{"formula": "Ca5InSi2", "sg": "Fmmm, #69", "case": "neutral N interstitial (N_i), 32-atom supercell, referenced to the pure elements", "xc": "r2SCAN+SOC", "remark": "doubtful: it includes the strain energy of another functional's geometry", "defect formation energy [eV]": -1.3}
{"formula": "MgNi2Al", "sg": "Fm-3m, #225", "case": "neutral C interstitial (C_i), supercell size: 32 atoms", "xc": "DFT-LDA", "DOS within ~0.4 eV of EF [states/eV per atom]": 0.466}
{"formula": "Sc3ZrGe2C2", "sg": "P3m1, #156", "case": "Zr-site Hf (Hf_Zr), 1/4 substitution", "xc": "HSE06 hybrid DFT", "DOS within ~0.4 eV of EF [states/eV per atom]": 0.209}
{"formula": "Ti2Pd2Au2InAl", "sg": "P-4m2", "case": "neutral Al vacancy, 32-atom cell", "xc": "r2SCAN+SOC", "remark": "doubtful: the average over energy may be far from the value at the Fermi level itself, and can even change the other way", "DOS within ~0.4 eV of EF [states/eV per atom]": 0.589}
{"formula": "Ba2Pt5Ga4", "sg": "Fmmm, #69", "case": "Ga-site Al (Al_Ga), 1/12 substitution", "xc": "r2SCAN meta-GGA", "DOS within ~0.4 eV of EF [states/eV per atom]": 0.372}
{"formula": "B20 NiSi", "case": "Ni-site Bi (Bi_Ni), 1/16 substitution", "xc": "r2SCAN meta-GGA", "remark": "doubtful: the average over energy may be far from the value at the Fermi level itself, and can even change the other way", "DOS within ~0.4 eV of EF [states/eV per atom]": 0.364}
{"formula": "Si4PN3", "sg": "C2/m, #12", "xc": "r2SCAN meta-GGA", "median optical transition energy E_med [eV]": 5.382, "excess enthalpy over a mechanical mixture of Pnnm SiN and Pnnm SiP [meV atom⁻¹]": 279.3}
{"formula": "Cu2InO4", "sg": "I4_1/a, #88", "case": "neutral In antisite on the Cu site (In_Cu), 28-atom supercell, referenced to the pure elements", "xc": "r2SCAN+rVV10", "remark": "doubtful: it includes the strain energy of another functional's geometry", "defect formation energy [eV]": -1.2}
{"formula": "fergusonite LuNbO4", "sg": "C2/c", "xc": "r2SCANh", "theoretical energy gap [eV]": 4.9}
{"formula": "RbAgCdSe2", "sg": "I-4m2, #119", "xc": "HSE06 hybrid DFT", "V/N [Å3/atom]": 28}
{"formula": "Cd3Hg2S2Se3", "sg": "R3m, #160", "xc": "MACE-MPA-0+D3(BJ) (machine-learned potential)", "E_form [eV atom⁻¹]": -0.4}
{"formula": "ScHf4N5", "sg": "C2/m, #12", "case": "N-site P (P_N) (site 1 of 3), 1/15 substitution", "xc": "r2SCAN meta-GGA", "lattice parameter a [angstrom]": 5.596, "lattice parameter b [angstrom]": 3.230, "unit-cell parameter c [angstrom]": 13.35, "average distance from the impurity site to the 6 nearest atoms [angstrom]": 2.445, "volumetric strain based on volume per atom [%]": 3.590}